First-principles data

trigonal Cd₂SSe in P3m1, (11-20) facet, 8.6-Å-thick slab by DFT (PBE) → calculated lowest direct bandgap 1.684 eV
tetragonal BSbO₄ in I-4, (100) facet, 9.6-Å-thick slab by DFT (r2SCAN) → valence band maximum below the vacuum level 6.92 eV
Ti3Co3GeSi2 in P31m by DFT (PBE) → DOS near EF (about ±0.4 eV) 0.752 states/eV per atom
ZrTi3Co4Sb4 in P-43m by PET-OMat-S (machine-learned potential) → formation energy from the elements -0.67 eV per atom
monoclinic Ta₃Ge₅Si in C2, (001) facet, 6.8-Å-thick slab by PET-OMAD-S (machine-learned potential) → specific surface energy 1.74 J/m2
trigonal Zr₂WMoS₈ in P3m1, neutral missing S atom (site 6 of 8), 36 atoms per supercell, pure elements as reference by DFT (LDA) (remark: doubtful: it includes the strain energy of another functional's geometry) → ΔEf 3.01 eV
trigonal Ag₅Pb₂O₆ in P-31m, Al-on-Pb substitution, dopant: Al, 16.7% by DFT (r2SCAN) → DOS near EF (about ±0.4 eV) 0.082 states/eV per atom
monoclinic Cd₃PbSn₂S₆ in Pm by DFT (PBE) → electron effective mass 0.43 mₑ
Nb5C2N3 in P-6m2 by DFT (PBEsol) → K0 314 GPa
tetragonal Hg₂ZnSeTe₂ in I-4m2 by PET-MAD-S 1.6 (machine-learned potential) → arithmetic mean of the Voigt and Reuss shear moduli 16.49 GPa, aggregate Young's modulus Y (VRH) 44.00 GPa, C11 69.50 GPa, C12 23.26 GPa, C13 38.49 GPa, C33 57.82 GPa
NbOBrI in C2 by PBE+D2 (remark: doubtful: it includes the strain energy of another functional's geometry) → formation energy from the elements -1.62 eV per atom
BiSbSeTe₂, two-dimensional structure by hybrid DFT (HSE06) → valence band maximum below the vacuum level 5.33 eV